Calculated properties

AgLi3Sr4Te4F4 (#121)
functional: HSE06
mixing enthalpy with respect to P4/nmm SrLiTeF and P4/nmm SrAgTeF: -4.801 meV/atom